DFT results

| compound | space group | system | functional | remark | result |
|---|---|---|---|---|---|
| GaAlB2N4 | Amm2 | +1% uniaxial strain along [100] | r2SCAN meta-GGA | - | reciprocal of the direction-averaged inverse hole effective mass 0.615 mₑ; strain energy 1.190 meV atom⁻¹; uniaxial tensile stress (negative in compression) 4.823 GPa |
| ordered Hf0.75Zr0.25O2 | P-4m2 | - | SevenNet-l3i5 (machine-learned potential) | - | heat of formation -3.45 eV/atom |
| PbB2SiO6 | R-3 | - | PW91 | doubtful: it includes the strain energy of another functional's geometry | heat of formation -2.24 eV/atom |
| BiMnPbO5 (bismuth manganese lead oxide) | C2/m | - | r2SCAN meta-GGA | - | magnetic moment 0.25 Bohr magnetons per atom |
| ZrO2 | P42/nmc | +3.6% biaxial strain in the (001) plane, other dimensions held | DFT (PBEsol) | - | lowest Γ-point phonon frequency excluding acoustic modes (imaginary reported as negative) -61.95 cm-1 |
| NdZn2Si2 (neodymium zinc silicide) | I4/mmm | - | DFT (PBEsol) | - | volume 17.3 Å^3/atom |
| ordered Ga0.4In0.6P0.6As0.4 | Imm2 | - | HSE06@PBE | - | theoretical band gap E_g 0.76 eV |
| ordered Ga0.5Al0.5N | P3m1 | under biaxial strain of -1.6% in the (0001) plane | GW (G0W0 from LDA) | - | theoretical minimum direct band gap 4.236 eV |
| WRuO4 (tungsten ruthenium oxide) | Cmmm | +2.4% biaxial strain parallel to (001), zero out-of-plane strain | DFT (PBE) | - | electronic density of states near the Fermi level (within about 0.2 eV) 0.470 states/eV per atom; strain energy 21.51 meV atom⁻¹; average in-plane stress (tensile positive) 12.78 GPa |
| ordered Sc0.25In0.25Al0.5N | P2/m | under biaxial strain of -2% in the (001) plane | DFT (PBE) | - | largest Al–ligand distance in the first coordination shell 2.101 Å; strain perpendicular to the (001) plane 0.716 % |
| Hf3Ge (hafnium germanide) | Pm-3n | - | r2SCAN meta-GGA | - | bulk elastic modulus 120 GPa |
| Cd3ZnTe4 | Cm | +1.5% biaxial strain in the (001) plane | r2SCAN meta-GGA | - | electron effective mass m* 0.10 mₑ |